First-principles data

Compound	Space group	Case	Theory	γ$_{surf}$ [J/m²]
Hf$_{3}$C$_{2}$N(01-13) surface	P-3m1, #164	-	r2SCAN meta-GGA	2.19
BaAg$_{4}$Zn(10-10) surface	P-6m2, #187	-	r2SCAN meta-GGA	0.72
GeMo4Se8	F-43m	(100) surface	r2SCAN+rVV10	0.59
Mo$_{4}$ReSi$_{3}$(1 0 0) surface	I4/mcm, #140	-	r2SCAN meta-GGA	2.44